Calculated properties

r2SCAN predicts that BaPdMoO6 in #149 has an incompressibility of 95 GPa.